Computed values

a free-standing (110) film of 8 cation layers cut from polar orthorhombic (Pca21) Hf0.5Zr0.5O2, polar axis c, Hf and Zr in alternate planes, at +3% biaxial strain, bare / r²SCAN+rVV10 (remark: this method missed its lab check) / cation interlayer relaxation Δd_1,2 vs. bulk (counted from the surface inward, top and bottom averaged): -20.7 % / cation interlayer relaxation Δd_2,3 vs. bulk (counted from the surface inward, top and bottom averaged): 9.6 % / cation interlayer relaxation Δd_3,4 vs. bulk (counted from the surface inward, top and bottom averaged): -7.3 % / cation interlayer relaxation Δd_4,5 vs. bulk (counted from the surface inward, top and bottom averaged): 4.5 %
a Si dangling bond (backed by three C) near the interface of nitrided SiO2 on the polar faces of 4H-SiC, 0.7 Å into the 4H-SiC from interface 1, the Si face, (0001), of 4H-SiC against nitrided SiO2, total charge 0, reaction: Si• + H2O → Si-OH + H / HISS + transition-state theory with a kT/h prefactor (remark: one path at one site in one model; the bonds that change differ from those named; not checked against measurements) / common logarithm of the forward rate coefficient in s⁻¹, with zero-point correction, at 125 °C: 2.1 / common logarithm of the forward rate coefficient in s⁻¹, with zero-point correction, at 400 °C: 6.8 / log10 k_−1 (k_−1 in s⁻¹, reverse step, ZPE-corrected) at 125 °C: -1.4 / log10 k_−1 (k_−1 in s⁻¹, reverse step, ZPE-corrected) at 400 °C: 4.7
amorphous SiBCN with 8% H (modelled as Si28B24N54C8H10), one H2O molecule / PBE0-D3(BJ) on r²SCAN+rVV10 geometries (remark: not checked against measurements; the glass is a bond-switching model; for the intact gas, which may also react with the glass; may be too low, as a cell with no path isn't counted; in some cells what the saddle joins is unconfirmed, or the barrier is only a lower bound for its path, or a lower path may be missing, or the gas only turns or shifts at the saddle) / energy barrier for permeation from the gas phase to the highest saddle point on the most favourable path through the glass, median across 4 simulation cells: 0.24 eV / migration barrier from the lowest-energy site to the highest saddle point on the most favorable path through the glass, median across 4 simulation cells: 1.43 eV
formation of the NO⁻ fragment ion from gas-phase Fe(CO)2(NO)2⁻ by neutral loss of Fe(CO)2(NO) / ωB97M-V//ωB97X-D3(BJ) (remark: not checked against measurements; spin-contaminated) / ΔE_diss(0 K): 3.10 eV
amorphous InZnO_x (In/Zn = 5/1), H atom (neighbours In at 2.03 Å (which has 5 O), In at 2.12 Å (5 O); nearest O at 2.20 and 2.54 Å) with the most spin in its sphere at interstitial H (charge 0; as H on metal; nearest metals In at 2.0 Å, In at 2.1 Å, Zn at 3.1 Å, In at 3.2 Å and In at 3.5 Å) / LAK on r²SCAN geometries (remark: a learned potential made the glass; the structure isn't a minimum in HSE06; this form is never the stable one in HSE06) / s contribution to the local spin moment in the PAW sphere: 0.214 electrons
reaction of IrH(CO)4 with HCOOH to form Ir(HCOO)(CO)4 and H2 in the gas phase / PW6B95-D3(BJ)//ωB97X-D3(BJ) (remark: the same calculation in ωB97M-V missed its lab check on transition metals' reaction enthalpies) / ΔH_rxn at 298 K: 52.5 kJ mol⁻¹
3C-SiC [F-43m], Au_Si, neutral, 3 unpaired electrons / PBEsol (partly with r²SCAN force constants) + T-matrix and Boltzmann transport (remark: the same calculation in r2SCAN missed its lab check; leaves out scattering by the defect's spin or reorientation; rough, as it's largely extrapolated to long waves; from a small supercell, whose images affect the defect strongly) / 300 K lattice thermal conductivity at a defect density of 1E21 cm-3: 40.6 W/(m K)
low-density amorphous InGaZnO4 (5.53 g/cm³), In atom (bonded to 6 O; 3.37 Å from the defect) at an O vacancy holding one H (charge -1; as H on metal; the missing O was bonded to 1 In, 1 Ga and 1 Zn; nearest metals Zn at 1.8 Å, In at 2.4 Å, Ga at 2.8 Å, In at 2.9 Å and Zn at 3.0 Å) / LAK on r²SCAN geometries (remark: such values missed their lab check, which had only other elements; a learned potential made the glass; metals trap two of the electrons, and in HSE06 such forms are almost never as stable as charge +1; includes a lasting rearrangement of the glass) / indium-115 quadrupolar coupling C_Q: -158 MHz
adlayer of Cp on Si-terminated CoSi2(111), 1.12 nm² cell / rev-vdW-DF2 (remark: not checked against measurements; the surface itself rearranges; the thin slab's top layer has slid) / average formation energy per adsorbate with respect to CH4 and H2 gases, 3.6 adsorbates/nm²: 5.55 eV / average formation energy per adsorbate with respect to CH4 and H2 gases, 5.4 adsorbates/nm²: 6.03 eV
wurtzite ZnO with 8.33% Ca on the cation sublattice, stress-free, one quasi-random Zn44Ca4O48 cell / DFT-PBEsol (remark: the same calculation in r2SCAN+rVV10 missed its lab check) / ε∞ (E ⊥ c): 4.86 / high-frequency relative permittivity ε_∞ along c: 4.94
N-N bond scission in adsorbed N2 to give 2 N* on Ru(10-11) / non-spin-polarized r²SCAN+rVV10//rev-vdW-DF2 (remark: the same calculation in rev-vdW-DF2 missed its lab check; these minima needn't be the lowest) / ΔE‡_fwd relative to the local minimum adjoining the TS on the reactant side: 0.890 eV / E_a,rev from the local minimum directly following the TS: 1.905 eV
gas-phase reaction Al(Me-amd)I2 → Al(CH3)I2 + CH3NCNCH3, Me-amd: N,N'-dimethylacetamidinate / ωB97M(2)//PBE0-D3(BJ) (remark: the same calculation in ωB97M-V missed its lab check on main-group barriers; the saddle lies below the separated products; a bond opens before this saddle, over an unknown barrier) / single-step activation enthalpy at 298 K: 258.9 kJ mol⁻¹
GaN(0001):H, reaction H* + H* → H2(g) (recombinative desorption) at two neighbouring top atoms (In-H and Ga-H), H on three top atoms in four, 1.05 nm² cell / RPBE//r²SCAN+rVV10 (remark: r2SCAN+rVV10 missed its lab check on barriers) / activation barrier: 1.27 eV / reverse activation energy from the adsorbed products: 0.20 eV / overall reaction barrier, maximum energy rise from any state to a subsequent state, including product desorption: 1.27 eV
ReO⁺ formation from gas-phase ReOBr (e⁻ + ReOBr → ReO⁺ + Br + 2e⁻) / r²SCAN-D4//ωB97X-D3(BJ) (remark: not checked against measurements; a ground state's spin is unsure) / 0 K thermochemical threshold energy: 12.69 eV
hydroxylated monoclinic ZrO2(001), with 7.5 bridging OH per nm², reaction O-H* + O-Hf(C5H5)(NMe2)2* → (O)2Hf(C5H5)(NMe2)* + HNMe2 (later ligand exchange; following O-H* + HfCp(NMe2)3 → O-Hf(C5H5)(NMe2)2* + HNMe2; the grafted Hf is bonded to two O and one OH of the surface), 1.07 nm² cell / rev-vdW-DF2//r²SCAN+rVV10 (remark: r2SCAN+rVV10 missed its lab check on barriers) / activation barrier: 0.35 eV / reverse activation energy from the adsorbed products: 0.43 eV / overall reaction barrier, maximum energy rise from any state to a subsequent state, including product desorption: 0.79 eV
Co + Rb system (two neutral atoms in free space), lowest electronic state found, relative to the separate atoms / scalar-relativistic PBE0 (remark: not checked against measurements) / pair interaction energy at an interatomic distance of 1.2 Å: 40.91 eV / pair interaction energy at an interatomic distance of 1.3 Å: 25.90 eV / pair interaction energy at an interatomic distance of 1.4 Å: 16.45 eV / pair interaction energy at an interatomic distance of 1.5 Å: 10.58 eV / pair interaction energy at an interatomic distance of 1.6 Å: 6.944 eV / pair interaction energy at an interatomic distance of 1.8 Å: 2.816 eV
one Ne atom on free-standing graphene with a 21.8° tilt boundary of pentagons and heptagons, at the transition state for passing through / r²SCAN+rVV10 / out-of-plane distance from the sheet's midplane: 0.13 Å / lateral distance from the defect center: 0.03 Å / Bader net charge Q_Ne: -0.07 e / minimum Ne(guest)–C(sheet) distance: 1.75 Å / mean outward in-plane relaxation of the nearest atoms around the opening, away from the guest: 0.18 Å / maximum displacement d_max of any atom in the sheet: 1.02 Å
gaseous Si(iBu)Cl2⁺, singlet, cation of: dichloro(isobutyl)silicon / ωB97X-D3(BJ) / Hirshfeld charge on Si: 0.57 e / Hirshfeld charge on the isobutyl ligand: 0.30 e / Hirshfeld charge on each Cl atom: 0.06 e
the reaction 6 Al(CH3CH(CH2)CH3)3(g) + 1/2 [ScCl3]2(g) → Al3Sc(s) + 3 Al(CH3CH(CH2)CH3)2Cl(g) + 12 CH3C(CH2)CH3(g) + 6 H2(g) / rev-vdW-DF2 (remark: this method missed its lab check, putting depositions too far uphill) / electronic energy change of the reaction, ΔE: 8.12 eV / free energy of reaction, ΔG_r, at 200 °C and a partial pressure of 1 bar for each gas: -3.79 eV / free energy of reaction, ΔG_r, at 300 °C and a partial pressure of 1 bar for each gas: -5.91 eV / free energy of reaction, ΔG_r, at 400 °C and a partial pressure of 1 bar for each gas: -8.04 eV
SiO2(101) (α-cristobalite, single SiOH: 4.9 nm⁻²), O atom (in a molecule with no bond to the surface; bonded to C and Si; accepting an H bond from O; one of 3 alike) of intact adsorbed SiPh(OMe)3, coverage 0.61 per nm² / HSE06 ΔSCF on r²SCAN+rVV10 geometries (remark: its lab check passed, but had no case like this) / O 1s XPS binding energy referred to the vacuum level of the surface before adsorption and calibrated to a single measured peak: 538.56 eV / O 1s core-level shift with respect to the substrate line: 0.61 eV
InGaZnO4 in the R3m structure with 11.1% Ge occupancy of the In positions (dopant density 1.4×10²¹ cm⁻³), crystal with Ga and Zn in separate layers, periodic array of neutral dopants, at the undoped r2SCAN lattice, no spin-orbit coupling / HSE06 on r²SCAN geometries (remark: not checked against measurements) / free-electron count per dopant: 1 / theoretical forbidden energy gap of the dopant-free host: 2.995 eV
wurtzite AlN [P6_3mc], nearest-neighbor O_N–Si_Al pair, in its lowest form at each charge / DFT-HSE06 (remark: not checked against measurements) / P_min (q = 0), lowest principal value of the elastic dipole tensor P_ij (P > 0 for expansion): -1.4 eV / intermediate principal elastic dipole component, charge 0 (sign convention: positive = expansive): -1.3 eV / largest principal value of the elastic dipole tensor in charge state 0 (positive for lattice expansion): 12.0 eV
Al6Re [Cmcm] / RPBE + defect scattering theory (remark: not checked against measurements; this defect holds the excess only below a site fraction of about 7e-08 at 400 °C; only the initial slope, as a whole at.% may add far less; may not be converged with the cell's size) / residual resistivity per at.% of excess Re (dilute limit, with Al vacancy as the compensating defect, at the 8f Al site): 268 μΩ cm
(0001)-oriented α-Al2O3 with a hydroxylated surface (15.3 bridging OH sites/nm²), band of the bend of CH bonded to two C and Hf (the 5th highest in wavenumber of 8 such; 2 modes per cell) at the reacting site after the step O-H* + Hf(MeCp)2Me(OMe) → O-Hf(MeCp)2(OMe)* + CH4, 1.4 nm² cell / r²SCAN+rVV10 (remark: the product may have lower forms) / contribution of the assigned motion to the band: 69 %